Calculated properties

Q: What does DFT-LDA give for ordered In0.5Al0.5Te [R-3m] (remark: doubtful: it includes the strain energy of another functional's geometry)?
A: The relative energy vs. the I4/mcm polymorph is 42.54 meV/atom.

Q: What does hybrid DFT (HSE06) give for InAlS2 [I-42d] (remark: doubtful: it includes the strain energy of another functional's geometry)?
A: The relative energy vs. the I4/mcm polymorph is 120.0 meV/atom.

Q: What does RPA@r2SCAN give for Hf2Si [P-62m]?
A: The relative energy vs. the I4/mcm polymorph is 74.73 meV/atom.

Task: estimate the rVV10 result for SnSe2 [Pa-3].
Answer: relative energy vs. the I4/mcm polymorph -8.79 meV/atom

Q: What does hybrid DFT (HSE06) give for Zr2Si [I4/mmm] (remark: doubtful: it includes the strain energy of another functional's geometry)?
A: The relative energy vs. the I4/mcm polymorph is 123.5 meV/atom.

Task: estimate the BLYP result for Ca2Ag [P-62m] (remark: doubtful: it includes the strain energy of another functional's geometry).
Answer: relative energy vs. the I4/mcm polymorph -17.50 meV/atom

Task: estimate the SCAN result for TlSe-type InGaSe2 [I4/mcm] (started as I4cm) (remark: doubtful: it includes the strain energy of another functional's geometry).
Answer: relative energy vs. the I4/mcm polymorph -48.15 meV/atom

Q: What does DFT-LDA give for CoGe2 [P42/mnm] (remark: doubtful: it includes the strain energy of another functional's geometry)?
A: The relative energy vs. the I4/mcm polymorph is 74.25 meV/atom.